Computed values

compound & space group & system & functional & result \\
\hline
CuAu5In2 & Pmm2 & -2% biaxial strain in the (010) plane & DFT-r2SCAN & distance from indium to the furthest atom in its first coordination sphere 3.127 angstrom; strain along the (010) plane normal 4.060 % \\
InGaB2As4 & P1, No. 1 & +0.75% isotropic strain within the (001) plane & DFT-r2SCAN & distance from indium to the furthest atom in its first coordination sphere 2.554 angstrom; strain along the (001) plane normal -0.653 % \\
wolframite-type indium orthoniobate & - & uniaxial [100] strain of -1.6% & DFT-r2SCAN & distance from indium to the furthest atom in its first coordination sphere 2.239 angstrom; average transverse strain 0.643 % \\
wolframite indium orthotantalate & P2/c, No. 13 & uniaxial [100] strain of -1% & DFT-PBEsol & distance from indium to the furthest atom in its first coordination sphere 2.224 angstrom; average transverse strain 0.397 % \\
indium(II) sulfide & Pnnm, No. 58 & uniaxial [001] strain of +0.5% & DFT-HSE06 & distance from indium to the furthest atom in its first coordination sphere 2.804 angstrom; average transverse strain -0.188 % \\
IrIn2 & Fddd & - & DFT-r2SCAN & distance from indium to the furthest atom in its first coordination sphere 3.147 angstrom \\
Cd3In2Al & Cmmm, No. 65 & -2.4% isotropic strain within the (001) plane & DFT-r2SCAN & distance from indium to the furthest atom in its first coordination sphere 3.637 angstrom; strain along the (001) plane normal 2.196 % \\
MgRuIn & Amm2, No. 38 & -3.6% isotropic strain within the (001) plane & DFT-r2SCAN & distance from indium to the furthest atom in its first coordination sphere 3.602 angstrom; strain along the (001) plane normal 2.911 % \\
Hf3InO & Cmcm & +1.5% biaxial strain in the (001) plane & DFT-r2SCAN & distance from indium to the furthest atom in its first coordination sphere 3.313 angstrom; strain along the (001) plane normal -1.513 % \\
InAlPAs & Pmm2, No. 25 & uniaxial [001] strain of -1.5% & DFT-PBEsol & distance from indium to the furthest atom in its first coordination sphere 2.596 angstrom; average transverse strain 0.525 % \\
In2GaBNP3 & P1 & -2% biaxial strain in the (010) plane & DFT-HSE06 & distance from indium to the furthest atom in its first coordination sphere 2.645 angstrom; strain along the (010) plane normal 1.430 % \\
ZnInGeAs3 & Cm & -3% biaxial strain in the (001) plane & DFT-r2SCAN & distance from indium to the furthest atom in its first coordination sphere 2.651 angstrom; strain along the (001) plane normal 2.404 % \\
Rh2Al3In3 & Pmc21 & at 6 GPa & DFT-r2SCAN & distance from indium to the furthest atom in its first coordination sphere 3.349 angstrom; volumetric strain -4.994 % \\
InGaBi2 & C2/m & +1.6% biaxial strain in the (001) plane & DFT-r2SCAN & distance from indium to the furthest atom in its first coordination sphere 3.864 angstrom; strain along the (001) plane normal -1.352 % \\
NaInAs & C2/m, No. 12 & -0.5% isotropic strain within the (001) plane & DFT-PBEsol & distance from indium to the furthest atom in its first coordination sphere 2.853 angstrom; strain along the (001) plane normal 0.718 % \\
Ni4CuAgIn6 & P2/m, No. 10 & uniaxial [100] strain of +0.8% & DFT-r2SCAN & distance from indium to the furthest atom in its first coordination sphere 3.216 angstrom; average transverse strain -0.228 % \\
InGaPAs & Cm, No. 8 & uniaxial [001] strain of +2% & DFT-r2SCAN & distance from indium to the furthest atom in its first coordination sphere 2.635 angstrom; average transverse strain -0.479 % \\
Co6Fe3Al2In & Immm, No. 71 & uniaxial [100] strain of -0.75% & DFT-PBEsol & distance from indium to the furthest atom in its first coordination sphere 2.889 angstrom; average transverse strain 0.226 % \\
ordered Hf2In0.5Ga0.5 & Cmmm, No. 65 & uniaxial [010] strain of +1.2% & DFT-r2SCAN & distance from indium to the furthest atom in its first coordination sphere 2.978 angstrom; average transverse strain -0.492 % \\
In3GaAs2Sb2 & Fmm2, No. 42 & +0.75% isotropic strain within the (001) plane & DFT-PBEsol & distance from indium to the furthest atom in its first coordination sphere 2.791 angstrom; strain along the (001) plane normal -0.807 % \\
ordered In0.8Al0.2N & Cm, No. 8 & -1% isotropic strain within the (001) plane & DFT-r2SCAN & distance from indium to the furthest atom in its first coordination sphere 2.188 angstrom; strain along the (001) plane normal 1.049 % \\
LaIn2BiSe4 & P2/m, No. 10 & -2.4% isotropic strain within the (010) plane & DFT-r2SCAN & distance from indium to the furthest atom in its first coordination sphere 3.239 angstrom; strain along the (010) plane normal 1.749 % \\
ordered In0.8Al0.2As & Cm, No. 8 & +0.75% isotropic strain within the (100) plane & DFT-HSE06 & distance from indium to the furthest atom in its first coordination sphere 2.662 angstrom; strain along the (100) plane normal -0.521 % \\
Sr4Ni3PdIn4 & Pm, No. 6 & +2% isotropic strain within the (010) plane & DFT-r2SCAN & distance from indium to the furthest atom in its first coordination sphere 2.961 angstrom; strain along the (010) plane normal -2.396 % \\